aqueous Ge–Ge bond scission in the Ge model cluster GeH2(GeH3)–GeH3 by H3PO4, 3 additional explicit water molecules, 1 M etchant, direct pathway without adduct formation by ωB97M-V/SMD//B3LYP-D4 (remark: this method missed its lab check; ωB97M-V's barriers for Ge and SiGe are far above those from measured etch rates) => gas-phase electronic contribution to the activation free energy at 25 °C 104.6 kJ mol⁻¹, implicit solvation term in ΔG‡ (25 °C) 9.6 kJ mol⁻¹, ΔZPE term of the free-energy barrier ΔG‡ at 25 °C -0.9 kJ mol⁻¹, ΔH_therm contribution to ΔG‡(25 °C) -1.2 kJ mol⁻¹, entropic component of the activation free energy (−TΔS, 25 °C) 57.0 kJ mol⁻¹
α-PbO2-like TiO2 with Ge occupying 3 of the Ti sites in 8 formula units, disorder modeled by one quasirandom supercell at zero stress by HSE06 on r2SCAN+rVV10 geometries (remark: the same calculation in r2SCAN+rVV10 missed its lab check; these methods wrongly put other TiO2 phases below rutile; the α-PbO2-type cell's phonons weren't tested) => E_rel (rutile reference) 13.5 meV per formula unit
cubic titanium nitride (TiN) (Fm-3m, No. 225), [111] tensile deformation with full transverse and shear relaxation by r2SCAN (remark: past the first instability in r2SCAN) => true stress at 47.5% elongation 109.7 GPa
Ru(CH3CH(CH2)CH3)Cl3* → RuCl3* + CH3CH(CH2)CH3* on the Al-terminated RuAl(100) surface by r2SCAN+rVV10//rev-vdW-DF2 (remark: the same calculation in rev-vdW-DF2 missed its lab check) => intrinsic activation energy of the surface step, from the adsorbed reactant 1.48 eV
electron-impact ion-pair formation from gas-phase RuFCl3 giving RuFCl2⁺ and Cl⁻ by CCSD(T)//ωB97X-D3(BJ) (remark: not checked against measurements; some of this molecule's thresholds have a large triples correction; a ground state's spin is unsure) => thermodynamic threshold energy at 0 K 8.59 eV
(001)-stacked superlattice of perovskite-structured SrTiO3 and BaTiO3, 2 and 2 cation planes in turn, stress-free, space group Cm, pseudocubic axes a ≤ b, single domain at 0 K and fixed strain by PBEsol (remark: the same calculation in r2SCAN+rVV10 missed its lab check; functionals disagree over twofold along one direction; the cell is polar, so this may be a frozen ferroelectric's response; its symmetry isn't settled; omits the quantum motion that keeps real SrTiO3 non-polar) => average static permittivity ⟨ε_s⟩ 106, static dielectric constant along the stacking direction 84.7, total (electronic + ionic) dielectric constant along a 116, zero-frequency dielectric constant for E ∥ b 116, c-axis static κ 84.6
monoclinic HfO2 (P21/c), C on O's site next to C on O's site, charge 0, at a 4-fold site of O and a 3-fold site of O, C1 symmetry, local vibrational mode: the only one, mainly a stretch of C-C by r2SCAN => mode kinetic energy fraction on the second of the defect's two C atoms 0.52, proportion of the vibrational mode's kinetic energy carried by one atom of the defect's carbon pair 0.48
neutral Ar atom interacting with a neutral Sc atom in vacuum, lowest-lying state found, central collision (b = 0), energy in the centre-of-mass frame by scalar-relativistic LDA (remark: not checked against measurements) => minimum internuclear distance at a collision energy of 1 eV 2.095 Å, minimum internuclear distance at a collision energy of 3 eV 1.858 Å, minimum internuclear distance at a collision energy of 10 eV 1.571 Å, minimum internuclear distance at a collision energy of 30 eV 1.282 Å, minimum internuclear distance at a collision energy of 100 eV 0.955 Å, minimum internuclear distance at a collision energy of 300 eV 0.717 Å
transition structure for the gas-phase conversion of CH3CH2OH and SiF(OSiH3)3 into HF and Si(OSiH3)3(OCH2CH3), singlet path; second reactant: a molecular model of a fluoride; surface modeled: silica by ωB97X-D3(BJ) => imaginary-mode wavenumber (magnitude) 397 cm^-1, Hirshfeld partial charge summed over the first reactant's atoms 0.29 e
H-Ge(110) surface with each top Ge atom singly terminated, etch step (*Ge)(*GeH)2GeH + HF(g) → (*Ge)(*GeH)2GeF + H2(g) (HF replacing H), simulation box with 1.36 nm² in-plane area by r2SCAN+rVV10 => Ge-F distance at the transition state (a bond that the reaction forms) 2.24 Å, H-H distance at the transition state (a bond that the reaction forms) 0.94 Å, scissile F–H bond length in the transition structure 1.24 Å, scissile Ge–H bond length in the transition structure 1.88 Å, lower bound on the magnitude of the TS imaginary frequency 1042 cm^-1
beta-silicon nitride, Ta_Si defect, net magnetization 0 μB (q = +1), 1 μB (q = 0) by r2SCAN (remark: such barriers missed their lab check, and real ones can be far lower) => E_b,n (classical, CC diagram, q = +1 before capture) 1.63 eV, electron capture barrier from Marcus theory (initial charge state +1) 1.03 eV, classical hole trapping barrier from configuration-coordinate potential energy curves, defect charge 0 before capture 1.07 eV, hole capture barrier from Marcus theory (initial charge state 0) 1.09 eV
the gas-phase dissociative ionization e⁻ + InMe(NH2)2 → In(NH2)2⁺ + CH3 + 2 e⁻ by ωB97M-V//ωB97X-D3(BJ) (remark: not checked against measurements) => thermodynamic threshold energy at 0 K 9.42 eV
tetragonal (P42/nmc) Hf0.5Zr0.5O2 with Ba on 3.12% of the cation sites and compensating vacancies on 1.56% of the O sites, clamped to the polar phase's (001) plane at 0% biaxial strain, in its own lowest orientation, one quasi-random Zr16Hf15BaO63 cell by r2SCAN (remark: not checked against measurements; the tetragonal cell is distorted, and is tetragonal only on average) => mean electronic dielectric constant 4.84
orthorhombic niobium nickel arsenide (NbNiAs2) (Pnma, No. 62), geometry optimized at the r²SCAN level, axis convention b < a < c by r2SCAN + SOC => a-axis ρ₀λ figure of merit in the constant-mean-free-path approximation 24.0 ×10⁻¹⁶ Ω m², resistivity–mean free path product for transport along b, constant-λ approximation 21.9 ×10⁻¹⁶ Ω m², ρ₀λ product along c (constant mean free path approximation) 32.9 ×10⁻¹⁶ Ω m², resistivity-mean free path product ρλ in the constant-λ approximation (from the orientationally averaged conductivity) 25.5 ×10⁻¹⁶ Ω m²
bare a-InGaZnO4, surface Zn atom (bonded to 4 O; 1.4 Å below the adsorbate-free surface's top heavy atom) beside reacted SiH2I2 (split into H2ISi (on O) and I (on Zn)), θ = 0.86 nm⁻² by r2SCAN+rVV10 (remark: one small patch, and a learned potential made the glass; other products may be lower) => shortest Zn–O bond length 1.87 Å, distance from Zn to its farthest bonded O neighbor 2.24 Å
aqueous cleavage of the Si-C bond of Si(OH)3-CH2SiH3 (a cluster model of SiC or SiCO) by OH⁻ with N(CH3)4⁺, 3 additional explicit water molecules, 1 M preassociated etchant, associative pathway by ωB97M-V/SMD//B3LYP-D4 (remark: this method missed its lab check; the change with temperature is unreliable) => Gibbs free energy barrier at 80 °C (largest rise from the reactants or any preceding minimum) 105.0 kJ mol⁻¹, log10 of the Eyring rate constant per bond (s⁻¹) at 80 °C and 1 M preassociated etchant -2.7
acetylacetone (enol) adsorbed on a free sheet of graphene, molecularly adsorbed at 0.77 per nm² by RPBE-D3//r2SCAN+rVV10 => electronic adsorption energy ΔE_ads, exothermic negative -0.50 eV
interstitial N in a stack of amorphous Al2O3 sandwiched between Mo(110) electrodes, with an excess of 6.2 O per nm², d = 1.3 Å from the electrode's outermost plane, interface 1, 8.9×10¹³ cm^-2 by HSE06 (remark: one site in one model; the defect moves or rebonds away from this site) => number of electrons transferred from the defect to the electrode (Bader) -1.19, net Bader charge of the N atom -1.58 e
SrRuO3/t-PbTiO3 (P4mm)/SrRuO3 (001) junction with SrO-terminated electrodes at zero bias (short circuit), 13 cation planes thick, ending in TiO2, cubic perovskite SrRuO3 strained to fit the film, abrupt single-domain model, polarity named as it started, at the interface that the polarization points toward by r2SCAN+rVV10 (remark: not checked against measurements; the film lost most of its polarization as it relaxed) => distance between the film's outermost cation plane and the first electrode plane 1.92 Å, interface-plane rumpling on the electrode side 0.08 Å, electrode Bader charge (half nearest the interface) 0.87 e/nm², average Bader charge per O atom in the film's outermost O layer -1.29 e, furthest extent of the film's oxygen beyond its last cation layer towards the electrode -0.04 Å
pristine Cu(111), reaction [C4H9S]* + Ru(dmbd)(CO)3 → [C4H9S]Ru(dmbd)(CO)2* + CO (Ru(dmbd)(CO)3 = tricarbonyl(2,3-dimethylbutadiene)ruthenium) at a full inhibitor layer of butanethiol (bound by BuSH → C4H9S* + ½ H2; 6.1 per nm²), 1.48 nm² of surface per supercell by rev-vdW-DF2//r2SCAN+rVV10 (remark: not checked against measurements; from a constrained structure, not a true saddle) => saddle-point energy relative to the isolated reactants 7.34 eV, activation energy from the adsorbed state 7.72 eV
pristine W(110), reaction Mo(CO)6 → Mo(CO)5* + CO* at a full inhibitor layer of trichloro(propyl)silane (bound by Si(nPr)Cl3 → SiC3H7* + 3 Cl*; 1.3 per nm²), less one molecule per cell,, 1.48 nm² of surface per supercell by rev-vdW-DF2//r2SCAN+rVV10 (remark: not checked against measurements; from a constrained structure, not a true saddle) => saddle-point energy relative to the isolated reactants -5.29 eV, E_TS(inhibited) − E_TS(uninhibited), each at its best site -0.45 eV
pristine InP(110), reaction AsH2C(CH3)3(g) → AsHC(CH3)3* + H* (dissociative adsorption; AsHC(CH3)3 goes to the In atom and H to the P atom) at two bonded surface atoms (bare In and bare P), simulation box cross-sectional area: 1.47 nm2 by transition-state theory on HSE06-D3(BJ)//r2SCAN+rVV10 (remark: r2SCAN+rVV10 missed its lab check on barriers) => log10 k for the surface reaction of the adsorbed reactant (k in s⁻¹, 400 °C) 4.4, log10 k for the surface reaction of the adsorbed reactant (k in s⁻¹, 550 °C) 6.0, log10 k for the surface reaction of the adsorbed reactant (k in s⁻¹, 700 °C) 7.0
single Mo adatom on a pseudomorphic Nb overlayer two atomic layers thick on Mo(110) by PBEsol (remark: the same calculation in r2SCAN+rVV10 missed its lab check on metal adatoms; the added element's arrangement is assumed) => ΔE_ads from the free atom (negative = exothermic) -4.892 eV
hcp Zr (32-53) twin boundary by LAK + Landauer transport (remark: the same calculation in r2SCAN missed its lab check; a lower structure may exist; may depend on the cell's size) => resistance-area product 2.55 fΩ m², average reflection probability R 55.1 %, Landauer G/A 0.2165 ×10¹⁵ S/m²
bare NiSi (010) substrate (Pnma axes, b < a, c), reacted MgCp2 (split into C5H5Mg (on Ni) and C5H5 (on Ni and Si)), θ = 0.89 nm⁻² by r2SCAN on r2SCAN+rVV10 geometries (remark: the thin slab distorts; the surface is metastable, as it has a lower form; other products may be lower) => electron work function (EWF) with adsorbate 4.27 eV
non-polar orthorhombic HfO2 (space group Pbcn) doped with 3.12 cat.% Mg and charge-balanced by oxygen vacancies on 1.56% of oxygen sites, -3% biaxial strain relative to the polar phase's (001) plane, lowest-energy orientation for this phase, one Hf31MgO63 SQS cell by HSE06 on r2SCAN+rVV10 geometries (remark: not checked against measurements) => highest occupied level relative to that of the polar Pca2_1 film, aligned at the anions -0.37 eV, CBO with respect to the polar Pca21 film, aligned at the anions -0.27 eV
AgCl(100), reaction Ag* + Cl* + 2 PMe3(g) → Ag vacancy + AgCl(PMe3)2(g) at a top Ag atom (originally bonded to 4 Cl), 1.81 nm² cell by ωB97M-V//r2SCAN+rVV10 (remark: not checked against measurements; the whole slab distorted, so it may not be the real surface) => overall reaction energy per atom removed 0.68 eV
Dy2O3 (Ia-3), Sn on Dy's site, on the 8a site with 6 O neighbours at a mean 2.28 Å by HSE06 (remark: the host's gap may be too narrow; this method missed its lab check; 4f levels left out) => transition level ε(+/-) measured from the VBM 4.13 eV, transition level ε(+/-) measured down from the CBM 1.34 eV
(0001)-oriented Ru with a (2×2) superstructure of hcp-bound O (one O per four surface Ru atoms), reaction Ru(tmm)(CO)3 → C7H5O3Ru* + H* (by C-H scission, on the surface's metal atoms; Ru(tmm)(CO)3 = tricarbonyl(trimethylenemethane)ruthenium), lateral cell area 1.01 nm², under 10 Pa of gas by transition-state theory on rev-vdW-DF2//r2SCAN+rVV10 (remark: this method missed its lab check on sticking probabilities; assumes that the H is carried off) => log10 of the net turnover frequency in s⁻¹ at 150 °C, neglecting competing reactions 2.2, log10 of the net turnover frequency in s⁻¹ at 250 °C, neglecting competing reactions 4.0, log10 of the net turnover frequency in s⁻¹ at 350 °C, neglecting competing reactions 4.1, log10 of the net turnover frequency in s⁻¹ at 450 °C, neglecting competing reactions 4.1
the reaction CH2C(CH)N* → CH2CCH* + N* on Al-terminated θ-CuAl2(001) by RPBE//rev-vdW-DF2 (remark: the surface itself rearranges) => intrinsic activation energy of the surface step, from the adsorbed reactant 1.37 eV
wurtzite GaN with B on 4.17% of the cation sites, (0001) film at -2% biaxial strain, one quasi-random Ga46B2N48 cell by r2SCAN+rVV10 (remark: this method missed its lab check) => ε_xx^∞ (x ⊥ c) 5.23, high-frequency relative permittivity ε_∞ along c 5.58
second intermediate in the aqueous cleavage of the Si-N bond of Si(NH2)2F-NHSiH3 (a cluster model of silicon nitride) by water, 3 further explicit waters, in pure water, associative path; at this point: adduct by ωB97M-V/SMD//B3LYP-D4 => WBI of the Si–N bond to the leaving group 0.76, IAO partial charge of the central Si 1.81 e, q_IAO(leaving N) -1.19 e, Si-O Wiberg bond order (new bond) 0.67